Crystal  Symmetry  Functional  Mean atomic volume [Å³ per atom]
tetragonal GeMnO6Sn  #102  r2SCAN+U  10.2
triclinic CdCl8CsFe2  #2  r2SCAN+U+rVV10  26.8
Ba3Fe2IrO9  P63mc  r2SCAN+U  13.6
orthorhombic B4Ru5Y2  #69  r2SCAN  13.7
cubic Ca8N4Se  #216  r2SCAN  23.0
hexagonal FeGaNb  #189  r2SCAN  14.5
orthorhombic AgLa3Rh  #63  r2SCAN  29.3
monoclinic AgO12Pu4  #12  r2SCAN  16.6